Compound & System & Theory & Remark & Result \\
\hline
Si(100)-(2×1), with one H on each dimer atom & etch step (*Si)2SiCl2 + Cl2(g) → (*Si)SiCl3 + *SiCl (Cl2 breaking the Si-Si back bond; once the site has reacted with 1 HCl), 1.18 nm² cell & r2SCAN+rVV10 & not checked against measurements & initial-state adsorption energy E_ads (negative values indicate binding) -0.28 eV \\
α-cristobalite SiO2(101) with 4.9 single silanols per nm² & reaction O-SiMe2Cl* + NH3 → O-SiMe2(NH2)* + HCl (co-reactant's ligand exchange; following O-H* + SiMe2Cl2 → O-SiMe2Cl* + HCl; the grafted Si is bonded to one O of the surface), 1.63 nm² cell & HSE06-D3(BJ)//r2SCAN+rVV10 & not checked against measurements & initial-state adsorption energy ΔE_ads (negative if energetically favourable) -0.70 eV; ΔE_rxn (separated reactants → separated products) 0.38 eV; energy of the separated products relative to the separated reactants for the best site identified 0.30 eV; energy change on going from infinitely separated reactants to surface-bound products, before any desorb -0.16 eV; volatile by-product desorption energy 0.54 eV \\
OH/H-terminated AlN(101̄0), with one OH per surface Al and one H per surface N & reaction O-H* + InMe3 → O-InMe2* + CH4 (first ligand exchange), 0.93 nm² supercell & ωB97M-V//r2SCAN+rVV10 & not checked against measurements & binding energy before reaction (negative if bound) -0.98 eV; ΔE_rxn from the separated reactants to the separated products -1.78 eV; reaction energy excluding product desorption (separated reactants to adsorbed products) -1.94 eV; energy of desorption of the gaseous product 0.15 eV \\
Ge(110) surface with each topmost Ge atom bonded to one H atom & etch step (*Ge)(*GeH)2Ge(OH) + HF(g) → (*Ge)(*GeH)GeF(OH) + *GeH2 (HF breaking the Ge-Ge chain bond), cell area 1.36 nm² & r2SCAN+rVV10 & not checked against measurements & binding energy of the reactant to the surface (negative if bound) -0.55 eV; product energy relative to the separated reactants 0.43 eV \\
β-Si₃N₄(0001) with a mixed termination of 6.0 OH nm⁻² and 6.0 NH nm⁻² & etch step (*N)Si(OH)3 + H2O(g) → *NH + Si(OH)4(g) (H2O breaking the last Si-N back bond, with a neighbouring group of the surface as the proton's relay; once the site has reacted with 2 H2O), cell area 1.50 nm² & RPBE//r2SCAN+rVV10 & not checked against measurements; the reference surface relaxed to a lower form; the surface is metastable, as it has a lower form & binding energy of the reactant to the surface (negative if bound) -0.19 eV; ΔE (separated reactants → separated products) -0.47 eV; overall reaction energy at the best site identified (reactants and products both separated) -0.74 eV; final-state energy relative to the separated reactants (products still adsorbed) -0.74 eV \\
amorphous Si₂N₂O with NH₂, OH and NH surface densities of 1.7, 3.4 and 3.4 nm⁻², respectively & etch step (*O)Si(OH)3 + H2O(g) → *OH + Si(OH)4(g) (H2O breaking the last Si-O back bond, with a neighbouring group of the surface as the proton's relay; once the site has reacted with 2 H2O), at the Si atom initially coordinated to four O atoms at 1.62, 1.62, 1.63 and 1.63 Å, breaking the 1.62 Å bond, 1.18 nm² supercell & r2SCAN+rVV10 & not checked against measurements; one patch of a glass that a learned potential made; one site of one small amorphous model; the surface is metastable, as it has a lower form & binding energy of the reactant to the surface (negative if bound) -0.56 eV; overall reaction energy at the best site identified (reactants and products both separated) 0.88 eV \\
hydroxylated monoclinic HfO₂(1̄11) surface bearing 2.3 terminal OH and 2.3 bridging OH per nm² & reaction O-H* + ZnMe2 → O-ZnMe* + CH4 (first ligand exchange), cell area 1.31 nm² & rev-vdW-DF2//r2SCAN+rVV10 & not checked against measurements; includes a rearrangement of the surface; the reference surface relaxed to a lower form & initial-state adsorption energy ΔE_ads (negative if energetically favourable) -0.90 eV \\
Si₀.₅Ge₀.₅(100)-(2×1), with one Cl on each dimer atom & etch step Cl(g) → Cl (on the site's own Si), with the surface's Ge-Si parted (the first reaction of Cl• near the Si-Si back bond of (*Ge)(*Si)SiCl2; once the site has reacted with 1 Cl2), 1.22 nm² supercell & HSE06-D3(BJ)//r2SCAN+rVV10 with a CCSD(T) cluster correction & not checked against measurements; includes the strain of a crowded layer; one random arrangement of the alloy; without the halogen atom's spin-orbit coupling & initial-state adsorption energy E_ads (negative values indicate binding) -0.20 eV; reaction energy relative to the separated reactants -2.21 eV \\
clean (112̄0) surface of InN & reaction Ga(C2H5)3(g) → Ga(C2H5)2* + C2H5* (dissociative adsorption; Ga(C2H5)2 goes to the N atom and C2H5 to the In atom) at two bonded surface atoms (bare In and bare N), 1.40 nm² supercell & HSE06-D3(BJ)//r2SCAN+rVV10 & not checked against measurements & binding energy before reaction (negative if bound) -2.53 eV; reaction energy from separated reactants to product -2.65 eV \\
adsorbate-free rutile GeO₂(110) & etch step Cl2(g) → Cl (on 1 Ge) + Cl (on 1 O) (Cl2 breaking its Cl-Cl bond), cell area 1.07 nm² & RPBE//r2SCAN+rVV10 & not checked against measurements; sensitive to the slab's thickness & binding energy of the reactant to the surface (negative if bound) 0.15 eV; product energy relative to the separated reactants 0.37 eV \\
hydroxylated anatase TiO₂(001) (4.7 terminal OH nm⁻²) & reaction O-H* + TiI4 → O-TiI3* + HI (first ligand exchange), 1.28 nm² supercell & RPBE//r2SCAN+rVV10 & not checked against measurements; other bonds change too & binding energy before reaction (negative if bound) 0.48 eV \\
clean (110) surface of InSb & reaction Al(CH3)3(g) → Al(CH3)2* + CH3* (dissociative adsorption; Al(CH3)2 goes to the Sb atom and CH3 to the In atom) at two bonded surface atoms (bare In and bare Sb), 1.80 nm² supercell & HSE06-D3(BJ)//r2SCAN+rVV10 & not checked against measurements & binding energy before reaction (negative if bound) -0.94 eV; reaction energy from separated reactants to product -1.02 eV \\
otherwise H-passivated C(110) diamond surface & reaction SiH2(g) → SiH2* (addition to dangling bonds; the Si atom bridges the two sites) at two bonded surface atoms (bare C and bare C), 1.07 nm² supercell & ωB97M-V//r2SCAN+rVV10 & not checked against measurements; a structure isn't fully relaxed; one of the step's bonds has already formed & binding energy before reaction (negative if bound) -1.97 eV \\
α-AlF3(01-12) at its sixfold site & ligand transfer F* + TiCl4 → Cl* + TiFCl3, which hands Cl to a top Al atom (originally bonded to 6 F; already with 1 Cl in place of as many F), 1.92 nm² cell & HSE06-D3(BJ)//r2SCAN+rVV10 & not checked against measurements & initial-state adsorption energy E_ads (negative values indicate binding) -1.51 eV \\
a-HfOF₂ & ligand transfer F* + HCl → Cl* + HF, which hands Cl to a top Hf atom (originally bonded to 6 F), 1.39 nm² supercell & RPBE//r2SCAN+rVV10 & not checked against measurements; one site of one small amorphous model & initial-state adsorption energy E_ads (negative values indicate binding) -0.06 eV; ΔE_rxn (separated reactants → separated products) 0.30 eV; E(adsorbed products) − E(separated reactants) 0.41 eV; ΔE_des of the gaseous product -0.10 eV \\
hydroxylated m-ZrO₂(1̄11) (2.3 terminal OH, 2.3 bridging OH, 2.3 H₂O per nm²) & etch step HCl(g) → Cl (on 1 Zr) + H (on 1 O) (HCl splitting its H-Cl bond, starting over Zr and O), cell area 1.33 nm² & HSE06-D3(BJ)//r2SCAN+rVV10 & not checked against measurements & binding energy of the reactant to the surface (negative if bound) -0.40 eV; product energy relative to the separated reactants -1.68 eV; ΔE_min of the same dissociation, separated reactants → lowest product found, any bonding -1.74 eV \\